In2Ga3AlN6 in Cm, -1.5% biaxial strain in the (001) plane | GGA-PBEsol | mean electron effective mass 0.14 electron masses
ordered Ba0.5Ca0.5HfO3 in P4/mmm, using the BaSrHf2O6 cell parameters | LAK | mean electron effective mass 0.52 electron masses
ordered CdTe0.25S0.75 in P-43m, +0.8% uniaxial deformation along [111] | GGA-PBE | mean electron effective mass 0.10 electron masses
ordered Mg0.8Zn0.2S0.4Te0.6 in R3m | SCAN (remark: doubtful) | mean electron effective mass 0.20 electron masses